Formula  Space group  Case  Method  Remark  Result
MgTaBi  P4/nmm  -  SG4  doubtful: the cell is unstable against strain in DFT  C11 85.61 GPa; C12 110.8 GPa; C13 46.61 GPa; C33 131.4 GPa; C44 8.75 GPa
WRhCoCu  F-43m, no. 216  using the NbRhCoCu cell parameters  MACE-MPA-0 (machine-learned potential)  -  C11 178.9 GPa; C12 218.2 GPa; C44 110.2 GPa
Ag5Cu4Ge2Sb  P3m1  -  PET-OMat-S (machine-learned potential)  -  C11 96.44 GPa; C12 109.7 GPa; C13 62.87 GPa; C33 83.51 GPa; C44 2.80 GPa
Ni5FeCo4  P4/mmm, no. 123  -  SevenNet-l3i5 (machine-learned potential)  doubtful: the cell is unstable against strain in DFT  C11 136.7 GPa; C12 237.2 GPa; C13 183.5 GPa; C33 357.4 GPa; C44 140.5 GPa
AgAu2InBi2  P-4m2, no. 115  using the AgAu2InSb2 cell parameters  SevenNet-0 (machine-learned potential)  doubtful: it relaxed to a cell whose proportions differ from the given one's by over 8%  C11 94.08 GPa; C12 69.48 GPa; C13 75.36 GPa; C33 97.20 GPa; C44 -20.95 GPa
PdPt6  R-3m, no. 166  -  PET-OMat-S (machine-learned potential)  -  C11 348.0 GPa; C12 190.9 GPa; C13 131.6 GPa; C33 409.2 GPa; C44 19.44 GPa
In2Pb  Fm-3m, no. 225  -  PET-OMat-S (machine-learned potential)  -  C11 27.83 GPa; C12 36.57 GPa; C44 -11.26 GPa
ScInGaNiO6  R3  -  PET-OMat-S (machine-learned potential)  -  C11 201.8 GPa; C12 182.8 GPa; C13 102.3 GPa; C33 230.7 GPa; C44 -33.98 GPa
IrCo3Ni4Ge4  P3m1  -  MACE-MPA-0 (machine-learned potential)  -  C11 245.8 GPa; C12 207.2 GPa; C13 122.3 GPa; C33 181.0 GPa; C44 27.20 GPa
Au4GeSb3  Pm-3m, no. 221  -  PET-OMAD-S (machine-learned potential)  -  C11 170.3 GPa; C12 46.53 GPa; C44 -0.71 GPa
SrAu4Sb4  I4/m, no. 87  -  PET-MAD-S 1.6 (machine-learned potential)  -  C11 78.42 GPa; C12 40.67 GPa; C13 35.47 GPa; C33 98.40 GPa; C44 8.73 GPa
NaCl-type neptunium monophosphide  -  -  HSE06 hybrid DFT  doubtful  C11 298.6 GPa; C12 197.5 GPa; C44 -26.22 GPa